{"formula": "RhPS", "sg": "Pmn21, No. 31", "xc": "G0W0 from r²SCAN", "minimum direct band gap Eg (G0W0 on r2SCAN) [eV]": 1.63, "direct QP gap minus fundamental QP gap (G_0W_0 from r2SCAN) [eV]": 0.40}
{"formula": "Bi2BaSb2O9", "sg": "I4/mmm, No. 139", "xc": "r2SCAN", "volume [Å^3/atom]": 13.7}
{"formula": "BaTe2Br", "sg": "Cmcm, No. 63", "xc": "r²SCAN+rVV10", "volume [Å^3/atom]": 33.9}
{"formula": "SrCl2O4", "sg": "C2, No. 5", "xc": "r2SCAN", "net magnetic moment μ [μB per atom]": 0.00}
{"formula": "defect chalcopyrite CdAl2Te4", "sg": "I-4", "xc": "r²SCAN+rVV10", "remark": "without LO-TO splitting", "ω_max(Γ) [cm⁻¹]": 331}
{"formula": "KI3Br2", "sg": "P21/m, No. 11", "xc": "r2SCAN", "volume [Å^3/atom]": 45.2}
{"formula": "thorium molybdenum ruthenium carbide Th4MoRuC4", "sg": "Cmmm, No. 65", "xc": "r2SCAN", "formation energy from the elements [eV per atom]": -0.28}
{"formula": "strontium gallium germanide SrGaGe", "sg": "P3m1, No. 156", "xc": "PBEsol", "D_calc [g cm⁻³]": 5.25, "density of states at the Fermi level [per eV per atom]": 0.42}